Simulation summary

crystal	symmetry	system	functional	remark	result
CdHgZn2Se4	P3m1	-	DFT (r2SCAN)	without LO-TO splitting	highest zone-center phonon 226 cm-1
Ga2AlP2As	I-4m2	-	BLYP	-	hole mass (harmonic mean over directions) 0.221 m_e
Ca2 Cd1 N1 Sb1	P4/mmm	-	DFT (PBEsol)	-	lowest optical phonon at the zone centre (negative if imaginary) 41.13 cm⁻¹
Ni1 Pd2	I4/mmm	+2% uniaxial deformation along [001]	vdW-DF-C09	-	magnetic moment 0.47 μB/atom
Ge1 Te3 V1	R-3	lattice parameters set to GeCrTe3 values	r2SCAN+rVV10	-	lowest optical phonon at the zone centre (negative if imaginary) -49.79 cm⁻¹
Al3 In1 N1 Sb3	R3m	-	PET-OMat-S (machine-learned potential)	doubtful: the cell is unstable against strain in DFT	elastic constant C44 23.38 GPa; Poisson's ratio (Hill average) 0.313; longitudinal speed of sound in a polycrystal 4.278 km/s; transverse speed of sound in a polycrystal 2.233 km/s; elastic Debye temperature 253.8 K
InB3Sb2As2	Cm	-	DFT (r2SCAN)	-	density of states within about 0.2 eV of the Fermi level 0.152 states/eV per atom
Cr1 Hf2 N1	Immm	-	PBEsol+DMFT	-	largest lasting moment of a d shell in the paramagnet 0.824 μB; largest instantaneous moment of a d shell 2.159 μB; mass enhancement of the quasiparticles 1.563
Gd1 O4 V1	P4/nbm	-	hybrid DFT (HSE06)	-	calculated band gap 3.84 eV
Cr1 Mo1 Ni8	P4/m	-	PET-OMat-S (machine-learned potential)	without LO-TO splitting	highest zone-center phonon 275 cm-1
ordered GaP0.25As0.25Sb0.5	R3m	at p = 4.5 GPa	SevenNet-l3i5 (machine-learned potential)	without LO-TO splitting	highest zone-center phonon 363 cm-1
Na1 Rb1 Te1	P4/nmm	-	PET-OMat-S (machine-learned potential)	-	volume 38.5 Å³/atom
Au1 Ba1 Ga1 Zn2	Imm2	at p = 2 GPa	HISS+SOC	-	volume 21.9 Å³/atom
C1 Hf2 N1 Ta1	R3m	-	PET-MAD-S 1.6 (machine-learned potential)	-	volume 13.6 Å³/atom
IrPdO4	Cmmm	+1.5% biaxial strain in the (001) plane	SevenNet-0 (machine-learned potential)	without LO-TO splitting	highest zone-center phonon 626 cm-1
Au1 Ba1 Na1 Se2	P2/c	lattice parameters set to NaAuPbSe2 values	AM05	-	calculated band gap 1.81 eV
MgLaSn2	P4/mmm	-	MACE-MPA-0 (machine-learned potential)	-	lowest optical phonon at the zone centre (negative if imaginary) 47.86 cm⁻¹
FeIr7	Fm-3m	-	DFT (PBEsol)	not the ground state; without LO-TO splitting	highest zone-center phonon 213 cm-1
Ca2 Ni2 Zn1	Immm	-	PBEsol+DMFT	-	largest lasting moment of a d shell in the paramagnet 0.046 μB; largest instantaneous moment of a d shell 0.882 μB; mass enhancement of the quasiparticles 1.166
ordered Ga2Te1.5Se1.5	P1	at p = 2 GPa	DFT (r2SCAN)	-	lattice constant a 6.867 Å; lattice constant b 6.918 Å; lattice constant c 6.943 Å; density 5.473 g/cm³; mean distance to the nearest neighbour 2.439 Å; shortest distance from Ga to its first shell of neighbours 2.336 Å
ordered Cs1.5Rb0.5Te	P-4m2	lattice parameters set to Cs3RbSe2 values	hybrid DFT (HSE06)	-	calculated smallest direct gap 2.872 eV
MgAs2O6	P-31m	-2.4% uniaxial strain along [11-20]	hybrid DFT (HSE06)	-	lattice constant c 4.580 Å; density 5.073 g/cm³; mean distance to the nearest neighbour 1.839 Å; shortest distance from O to its first shell of neighbours 1.800 Å; longest distance from O to its first shell of neighbours 1.825 Å; mean transverse strain 0.677 %
Mo1 Si1	P4/nmm	-	DFT (LDA)	-	density of states within about 0.2 eV of the Fermi level 0.368 states/eV per atom
Ca1 Ge1 Li2 S2 Se2	Fmm2	-	DSH	-	calculated smallest direct gap 3.434 eV